orthorhombic ordered FrMnBr$_{0.5}$Cl$_{2.5}$ (Amm2) (+2.4% uniaxial strain parallel to [100]) was studied in r2SCAN (remark: not the ground state; without LO-TO splitting), where its highest Γ-point phonon frequency equals 263 cm⁻¹.
Within r2SCAN, orthorhombic InHfF$_{5}$ (Imm2) (remark: without LO-TO splitting) is found to have a highest Γ-point phonon frequency of 599 cm⁻¹.
orthorhombic ordered InP$_{0.2}$As$_{0.4}$Sb$_{0.4}$ (Imm2) was studied in r2SCAN (remark: without LO-TO splitting), where its highest Γ-point phonon frequency equals 307 cm⁻¹.
hexagonal Sc$_{2}$Se (P6$_{3}$mc) was studied in HSE06 (remark: without LO-TO splitting), where its highest Γ-point phonon frequency equals 241 cm⁻¹.
Ag4Al3 (Immm) (+2% biaxial strain in the (001) plane) was studied in r2SCAN (remark: without LO-TO splitting), where its highest Γ-point phonon frequency equals 287 cm⁻¹.
monoclinic CuNiO$_{2}$ (C2/m) ((001) plane strained biaxially by +0.5%) was studied in PET-OMat-S (machine-learned potential) (remark: without LO-TO splitting), where its highest Γ-point phonon frequency equals 534 cm⁻¹.
Within r2SCAN, SrLaPt2Ge6 (Amm2) (remark: without LO-TO splitting) is found to have a highest Γ-point phonon frequency of 249 cm⁻¹.
Within PET-OMat-S (machine-learned potential), hexagonal Nb$_{4}$TiCN$_{4}$ (P$\bar{6}$m2) (remark: without LO-TO splitting) is found to have a highest Γ-point phonon frequency of 666 cm⁻¹.
Within HSE12s, dhcp palladium (+1.6% uniaxial strain parallel to [11$\bar{2}$0]) (remark: without LO-TO splitting) is found to have a highest Γ-point phonon frequency of 223 cm⁻¹.
tetragonal TiTaCu (P4/nmm) (at 6 GPa) was studied in r2SCAN (remark: without LO-TO splitting), where its highest Γ-point phonon frequency equals 274 cm⁻¹.
trigonal In$_{3}$Al$_{3}$P$_{2}$As$_{4}$ (P3m1) was studied in PBEsol (remark: without LO-TO splitting), where its highest Γ-point phonon frequency equals 424 cm⁻¹.
Within HSE06, Fr2AsIBr4 (I4mm) (remark: without LO-TO splitting) is found to have a highest Γ-point phonon frequency of 239 cm⁻¹.
Within PET-OMat-S (machine-learned potential), A15 niobium-tin (remark: without LO-TO splitting) is found to have a highest Γ-point phonon frequency of 190 cm⁻¹.
tetragonal ordered TiZn$_{0.75}$Hg$_{0.25}$ (I4/mmm) was studied in PBEsol (remark: without LO-TO splitting), where its highest Γ-point phonon frequency equals 283 cm⁻¹.
Within PBEsol, orthorhombic MnGa (Cmcm) (+3.6% shear deformation between [100] and [010]) (remark: without LO-TO splitting) is found to have a highest Γ-point phonon frequency of 295 cm⁻¹.
Within PET-MAD-S 1.6 (machine-learned potential), monoclinic Al$_{4}$InNPAs$_{3}$ (Cm) (using the Al$_{4}$GaNPAs$_{3}$ cell parameters) (remark: without LO-TO splitting) is found to have a highest Γ-point phonon frequency of 711 cm⁻¹.